a collision-limit estimate on CCSD(T)//PBE0-D3(BJ) predicts that the gas-phase reaction BH2(NiPr2) → BH2 + NiPr2 (remark: not checked against measurements) has a log10 of an upper bound on the high-pressure rate constant in s⁻¹ (200 °C) of -40.4, a log10 of an upper bound on the high-pressure rate constant in s⁻¹ (300 °C) of -29.9 and a log10 of an upper bound on the high-pressure rate constant in s⁻¹ (400 °C) of -22.6.

RPBE gives Rh (fcc) sigma-3 (111)[1-10] symmetric tilt grain boundary containing Mn (one segregated atom for every 0.75 nm² of boundary) (remark: the same calculation in r2SCAN missed its lab check) a segregation energy from a substitutional site in bulk Rh (negative if bound) (most stable site) of -0.06 eV.

r²SCAN+rVV10 predicts that the reaction B-C + H2O → B-OH + H-C of one molecule with one B-C bond in non-crystalline SiBCN with 8 atom % H (represented by Si28B24N54C8H10) (at one 1.59 Å bond picked for a low transition state, with the attacked B bonded to 2 N and 1 C, and the leaving C to 3 B and 1 Si at angles of 99°, 116° and 126° to the bond, in the product) (remark: the glass is a bond-switching model) has a distance from the attacked B to the leaving C of 2.81 Å, a distance from the attacked B to the molecule's O of 1.39 Å, a distance from the molecule's O to the transferred H of 1.92 Å and a distance from the leaving C to the transferred H of 1.07 Å.

PBEsol ΔSCF on r²SCAN+rVV10 geometries predicts that a surface Zn atom (bonded to 3 O, and to Cl of the adsorbate; 1.7 Å below the adsorbate-free surface's top heavy atom) beside intact adsorbed AlCl3 on bare amorphous InGaZnO4 (coverage 0.86 per nm²) (remark: its lab check passed, but had no case like this; one small patch, and a learned potential made the glass; its calibration, in a metal, may not carry over) has a core-level Zn 2p3/2 binding energy (from the vacuum level of the adsorbate-free surface, calibrated to one measured line) of 1027.52 eV.

a collision-limit estimate on ωB97M(2)//PBE0-D3(BJ) predicts that the gas-phase reaction RuCpI(CO)2 → RuI(CO)2 + Cp (remark: not checked against measurements; far from the other functionals) has a log10 of an upper bound on the high-pressure rate constant in s⁻¹ (200 °C) of -25.1, a log10 of an upper bound on the high-pressure rate constant in s⁻¹ (300 °C) of -17.0 and a log10 of an upper bound on the high-pressure rate constant in s⁻¹ (400 °C) of -11.3.

r²SCAN+rVV10 gives a free-standing (100) film of 6 cation layers cut from polar orthorhombic (Pca21) ZrO2 (polar axis c, 1×2 cell, bare, doped with 1 Al for Zr and 1 interstitial H per 51 Å² cell, dopants in the outermost cation layer) (remark: not checked against measurements; the doped film is only metastable; the k-mesh can miss a band edge) an ionisation energy (face near the dopants) of 7.58 eV, an ionisation energy (far face) of 7.58 eV, an electron affinity (face near the dopants) of 3.57 eV, an electron affinity (far face) of 3.57 eV and a calculated band gap (counting any surface states) of 4.0 eV.

HSE06 on r²SCAN geometries predicts that the 3C polytype of SiC (F-43m) with antimony substituting for 3.12% of the carbon at a dopant density of 1.5×10²¹ cm⁻³ (periodically repeated neutral dopants, lattice constants fixed at the undoped r2SCAN values, no SOC) (remark: this method missed its lab check) has an optical effective mass of the electrons of 0.350 m_e and a unscreened plasma energy of 2.44 eV.

r²SCAN+rVV10 predicts that a short-circuited Ru(0001)/Hf0.5Zr0.5O2(111)/Ru(0001) capacitor with a polar Pca2_1 film (6 cation planes thick, ordered alloy, at +1% biaxial strain, hcp Ru strained to fit the film, abrupt single-domain model, polarization counted from cubic fluorite, at the interface that the polarization points away from) (remark: not checked against measurements) has an areal density of contacts from the film's Hf to the electrode's Ru of 15.2 per nm², a shortest length of contacts from the film's Hf to the electrode's Ru of 2.98 Å and a mean length of contacts from the film's Hf to the electrode's Ru of 3.41 Å.